r2SCAN+rVV10 predicts that cation–anion codoped Pca2₁ Hf0.5Zr0.5O2 (La on 3.12% of cation sites, F on 1.56% of anion sites) (relaxed lattice parameters and positions (zero stress), one Zr16Hf15LaO63F SQS, no configurational averaging) (remark: not checked against measurements) has an a-axis length of 5.267 Å, a lattice constant b of 5.063 Å and a unit-cell parameter c of 5.088 Å.
non-spin-polarized r2SCAN+rVV10//rev-vdW-DF2 in VASP predicts that the reaction CCN* → CN* + C* on MnP-type RhSi(011) (remark: the same calculation in rev-vdW-DF2 missed its lab check; these minima needn't be the lowest) has a forward reaction barrier relative to the local minimum directly before the TS of 2.004 eV and an E_TS − E(local minimum just after the TS) of 0.539 eV.
r²SCAN predicts that an O atom (bonded to 2 In and 1 Zn; 2.84 Å from the defect) at an O vacancy (charge 0; the missing O was bonded to 2 In and 2 Zn; nearest metals In at 1.7 Å, In at 2.2 Å, Zn at 2.2 Å, Zn at 2.6 Å and In at 3.4 Å) in a-InGaZnO (In:Ga:Zn = 4:2:3) (remark: not checked against measurements; a learned potential made the glass; with the core hole its sign may differ) has an initial-state O 1s core-level shift (CLS) from the mean O binding energy in the defect-free film of -0.21 eV and a change in the atom's initial-state O 1s binding energy on introducing the defect of 0.12 eV.
B2GP-PLYP-D3(BJ)//ωB97X-D3(BJ) gives the reaction WHCl(g) + e⁻ → WH⁻(g) + Cl(g) (remark: not checked against measurements; spin-contaminated) a thermochemical threshold at 0 K of 3.59 eV.
r²SCAN predicts that a Ga atom (bonded to 4 O; 2.59 Å from the defect) at an O vacancy (charge 0; the missing O was bonded to 3 Ga; nearest metals Ga at 1.1 Å, Ga at 1.7 Å, Ga at 2.6 Å, Ga at 3.1 Å and Ga at 3.5 Å) in amorphous Ga2O3 (remark: not checked against measurements; a learned potential made the glass; with the core hole its sign may differ) has an initial-state Ga 1s core-level shift (CLS) from the mean Ga binding energy in the defect-free film of 0.65 eV and a change in the atom's initial-state Ga 1s binding energy on introducing the defect of 0.46 eV.
r2SCAN+rVV10 gives one Ca atom on free-standing monolayer 1H-WS2 with two neighbouring empty S columns (at the transition state for passing through) an out-of-plane distance from the center plane of the sheet of 0.00 Å, a Bader partial charge of calcium of 1.33 e, a Ca magnetic moment (Hirshfeld) of 0.16 μB, a total magnetic moment of 2 μB, a shortest Ca-W distance of 2.71 Å and a shortest Ca-S distance of 3.00 Å.
r2SCAN ΔSCF on r2SCAN+rVV10 geometries gives a surface Al atom (bonded to 6 Ni and 3 Al, and to F of the adsorbate; 0.1 Å above the adsorbate-free surface's top heavy atom) beside reacted ClF3 (split into Cl (on Al and Ni) and 3 × F (on Al)) on bare NiAl(110) (coverage 1.08 per nm²) (remark: its lab check passed, but had no case like this; its calibration, in a metal, may not carry over; other products may be lower) an Al 2p3/2 binding energy (referenced to the Fermi level, calibrated to one measured line) of 72.90 eV.
r²SCAN predicts that Ca_Ta at the unstable stacking fault along the 1/2[1-11] slip path on (110) in Ta [#229] has a Bader charge of Ca at the site nearest the fault plane of 1.10 e, a shortest interatomic distance from Ca at the site adjacent to the fault plane (closest site) of 2.94 Å, a Bader charge on Ca in the bulk-like region far from the fault of 1.10 e, a nearest-neighbor distance of Ca far from the fault of 2.982 Å and a relaxation volume Ω_rel in the bulk-like region distant from the fault of 8.4 Å³.
HSE06-D3(BJ)//r2SCAN+rVV10 with a ωB97M-V cluster correction gives the etch step (*Ge)2(*SiH)GeH + CF3(g) → (*Ge)2(*SiH)Ge• + CHF3(g) (CF3• taking H) on Si0.5Ge0.5(100)-2×1 capped with one H per dimer atom (1.22 nm² slab cell) (remark: not checked against measurements; one random arrangement of the alloy) a pre-reaction adsorption energy, negative for a bound state of -0.15 eV, a reaction energy at infinite separation of both reactants and products of -1.63 eV, a reaction energy to the adsorbed products, referenced to the separated reactants, excluding desorption of -1.79 eV and a desorption energy of the gaseous reaction product of 0.16 eV.
harmonic transition-state theory on rev-vdW-DF2 predicts that the reaction MoO2F2* + H* → MoO2F* + HF* on the Mo(110) surface (remark: this method missed its lab check on barriers; only an estimate, as no saddle converged) has a log10 of the forward rate constant in s⁻¹ at 200 °C, per site at unit coverages of -5.1, a log10 of the forward rate constant in s⁻¹ at 300 °C, per site at unit coverages of -1.6, a log10 of the forward rate constant in s⁻¹ at 400 °C, per site at unit coverages of 0.9 and a log10 of the reverse reaction rate per site in s⁻¹ at unit coverages and 300 °C of 9.1.
LAK ΔSCF on r2SCAN geometries predicts that an O atom (neighbours Zn at 1.96 Å (which has 4 O), Zn at 1.98 Å (4 O), Zn at 2.02 Å (4 O), Zn at 2.09 Å (5 O)) in amorphous Ga-Zn oxide (Ga:Zn = 1:1) (defect-free, quenched sample 2) (remark: not checked against measurements; a learned potential made the glass) has an O 1s binding energy relative to the average for oxygen in the defect-free film of -0.57 eV.
PBEsol gives a pseudomorphic Fe overlayer on Ir(111) (remark: the same calculation in r2SCAN+rVV10 missed its lab check on wetting; a layer relaxed to another structure in this method) a ΔE_f (ML 2) per atom vs. unstrained bulk metal of 0.12 eV and a ΔE_f (ML 3) per atom vs. unstrained bulk metal of 0.27 eV.
rev-vdW-DF2 gives the reaction Rh(MeCp)* → Rh(cyclo[C(CH2)CHCHCHCH])* + H* on Rh(211) (remark: this method missed its lab check) an E_TS − E_IS, with the adsorbed reactant as initial state of 0.55 eV.
PBE0-D3(BJ)//ωB97X-D3(BJ) predicts that the gas-phase dissociation Zn(acac) → Zn + acac (acac: acetylacetonato) (remark: not checked against measurements) has a ΔE_diss(0 K) of 1.71 eV.
PBEsol ΔSCF on r2SCAN+rVV10 geometries gives a C atom (bonded to 3 H and N; one of 8 alike) of intact adsorbed Hf(NMe2)4 on CoSi2(111) without adsorbates, its outer trilayer consisting of one Co plane between two Si planes (at a coverage of 0.91/nm²) (remark: its lab check passed, but had no case like this) a C 1s binding energy (referenced to the Fermi level, calibrated to one measured line) of 285.40 eV.
PBEsol on HSE06 geometries predicts that a Zn–In defect pair (Zn_Si–In_Si) in Si-I (charge 0, spin 1/2, about Cs symmetry, nucleus: Si with 3 Si at 2.32 to 2.36 Å and 1 In at 2.54 Å, 4.56 Å from the atom with the most spin, mean of 2 alike) (remark: the cell is far too small for this state) has an integrated spin magnetization in the atom's Voronoi volume of 0.036 electrons.